Computed values

formula	space group	case	method	(0/+) level relative to the valence band maximum [eV]	donor ionization energy (0/+) [eV]	acceptor ionization energy (-/0) [eV]	(-/0) level's depth below the conduction band minimum [eV]
Cu2O	Pn-3m	interstitial H atom (H_i)	DFT-HSE06	0.40	1.63	1.62	0.41